Calculated properties

1. Al1 B1 In2 N3 P1 [Amm2, no. 38]: DFT-HSE06 (remark: doubtful: it includes the strain energy of another functional's geometry) energy of mixing from BAl3N3P and BIn3N3P in the Amm2 structure 64.12 meV/atom